First-principles data

At the r2SCAN+rVV10 level, a wurtzite Al0.67Sc0.33N(0001) thin-film capacitor with its top and bottom Mo(110) electrodes shorted together (8 cation planes thick, ordered alloy with zigzag chains of the rarer cation, bcc Mo strained to fit the film, abrupt single-domain model, polarized from bottom to top, with one N vacancy in the layer of cation plane 5 from the bottom, one per 83 Å², neutral cell, planes counted from the interface that the polarization points away from) (remark: not checked against measurements) shows an out-of-plane polar cation–anion displacement δz in cation plane 1 of 0.51 Å, an out-of-plane polar cation–anion displacement δz in cation plane 2 of 0.48 Å, an out-of-plane polar cation–anion displacement δz in cation plane 3 of 0.48 Å, an out-of-plane polar cation–anion displacement δz in cation plane 4 of 0.48 Å, an out-of-plane polar cation–anion displacement δz in cation plane 5 of 0.52 Å and an out-of-plane polar cation–anion displacement δz in cation plane 6 of 0.55 Å.